Bi₂CuU in #129 was studied in DFT (PBEsol) (remark: not the ground state), where its theoretical density equals 12.79 g/cm^3, its mean NN distance equals 2.949 Å, its unit-cell parameter a equals 4.501 Å, its c lattice constant equals 9.221 Å and its average distance from the Bi site to the atoms in its nearest-neighbour shell equals 3.102 Å.

Within DFT (PBEsol), Al₂CuCo₃ in #8 is found to have a theoretical density of 7.103 g/cm^3, a mean NN distance of 2.403 Å, a unit-cell parameter a of 9.130 Å, a b-axis length of 2.869 Å, a c lattice constant of 5.449 Å and a lattice parameter β (conventional cell) of 105.4 °.

Within DFT (r2SCAN), RhFeLa₂O₆ in #148 is found to have a theoretical density of 7.239 g/cm^3, a mean NN distance of 2.078 Å, a unit-cell parameter a of 5.647 Å, a c lattice constant of 13.27 Å and a Rh-site bond length averaged over the 6 nearest neighbours of 2.039 Å.

Within DFT (r2SCAN), NiMo₃Zr₂ in #166 is found to have a theoretical density of 8.549 g/cm^3, a mean NN distance of 2.746 Å, a unit-cell parameter a of 5.159 Å, a c lattice constant of 13.37 Å and a Mo-site bond length averaged over the 6 nearest neighbours of 2.613 Å.

Sc6ZnS2 in P-6 was studied in DFT (r2SCAN), where its theoretical density equals 3.872 g/cm^3 and its mean NN distance equals 2.718 Å.

rutile SnO₂ in #136 was studied in DFT (r2SCAN), where its theoretical density equals 6.902 g/cm^3, its mean NN distance equals 2.059 Å, its unit-cell parameter a equals 4.760 Å, its c lattice constant equals 3.201 Å and its Sn-site bond length averaged over the 6 nearest neighbours equals 2.064 Å. Experimentally, it has a density of 6.99 g/cm³ and a = 4.738, c = 3.188 Å (rutile, 299 K, X-ray diffraction).